Simulation summary

crystal & symmetry & system & theory & work function Φ [eV] \\
\hline
YAgIn$_2$ & I4/mmm, No. 139 & (112) surface & r²SCAN & 3.9 \\
TaNb$_{12}$In$_3$ & Pmmm, No. 47 & (114) surface & r²SCAN & 4.0 \\
NaAgGa$_6$ & P4/mmm, No. 123 & (210) surface & r²SCAN & 4.0 \\
ThCo$_2$Ga$_3$ & P6/mmm, No. 191 & (11$\bar{2}$0) surface & r²SCAN & 4.1 \\
Y$_3$InN & Pm$\bar{3}$m, No. 221 & (210) surface & r²SCAN & 3.2 \\
SrCaTl & Pnma & (112) surface & GGA-PBEsol & 3.0 \\
Sc$_2$Fe$_3$Al & R$\bar{3}$m, No. 166 & (0001) surface & r²SCAN & 3.4 \\
HfNb$_5$C$_4$ & C2/m, No. 12 & (001) surface & r²SCAN & 3.2 \\